Simulation summary

r2SCAN+rVV10 predicts that the reaction W-O + H2S → W-SH + H-O of one molecule with one W-O bond in amorphous-phase WO3 (at one 1.7 Å bond picked for a low transition state, with the attacked W bonded to 4 O, and the leaving O to 1 W, at the transition state) (remark: a learned potential made the glass; other bonds change too; its cells are open ones, with large voids; the attacked bond doesn't fully break) has a Bader atomic charge Q of the attacked tungsten centre of 2.94 e, an atoms-in-molecules (AIM) net charge of the leaving oxygen of -0.97 e, a q_Bader(S of the molecule) of -0.29 e and a Bader effective charge of the H atom that undergoes transfer of 0.46 e.